Simulation summary

Crystal & Space group & System & Method & Remark & Net magnetic moment [μB/atom] \\
\hline
LiCrPBr & P3m1 & - & PBEsol & - & 0.75 \\
MnFeCo₂ & P4mm & (110) facet, 6.9 Å film & r²SCAN & - & 2.52 \\
FeCo₂ & - & slab model of the (001) surface, about 8 Å thick ({0001} on the underlying hexagonal axes), with Mn for the outermost Fe & optB88-vdW & - & 2.00 \\
TiRuO₄ & Cmmm & (010) facet, 9.9 Å film & r²SCAN & - & 0.33 \\
Fe₃Ge & - & slab model of the (111) surface, about 8 Å thick, with Pt for the outermost Fe & PBE & - & 0.89 \\
LiMnAs & P4/nmm & (100) facet, 3.8 Å film & LDA & not the ground state & 1.03 \\
inverse Heusler Mn₂CoSi & - & (110) facet, 6.0 Å film & r²SCAN & - & 2.02 \\
Sr2ZrRuO6 & I4/m & - & PBEsol & - & 0.20 \\
TiNbO₄ & I4̄m2 & (100) facet, 3.9 Å film & PBEsol & doubtful & 0.00 \\
cobalt & - & slab model of the (111) surface, about 8 Å thick & PBEsol & - & 1.68 \\
AgCrTe₂ & R3m & (112̄0) facet, 8.2 Å film & PBE & - & 0.75 \\
Ru4Co3 & R-3m & - & PBEsol & - & 0.35 \\
Heusler-type trimanganese silicide & - & - & r²SCAN & - & 0.75 \\
TaMn & Cmmm & (100) facet, 11.1 Å film & PW91 & doubtful & 0.70 \\
CoPtNi & - & slab model of the (001) surface, about 13 Å thick ({0001} on the underlying hexagonal axes) & PBEsol & - & 0.99 \\
BaSrCuO₃ & Pmmn & - & HSE06 & doubtful & 0.17 \\
Na₂LiNi₃O₆ & P1̄ & (001) facet, 18.6 Å film & r²SCAN & - & 0.25 \\
MgCd2ZnCo2O6 & Cm & - & PBE & - & 0.51 \\
TiMn₂Sn & Ama2 & - & PBEsol & - & 0.66 \\
1T-CrTe2 & P-3m1 & sheet, 4 layers & revPBE & - & 0.81 \\
MnNiCl₂I₂ & Cm & 2D form, 2 layers & LDA & - & 1.11 \\
MnAu2 & I4/mmm & (001) surface, 12.9 Å film & PBEsol & - & 1.38 \\
KTiSe₂ & R3m & (112̄0) facet, 7.5 Å film & HSE06 & - & 0.25 \\
CdCl2-type nickel chloride & - & - & WC & - & 0.67 \\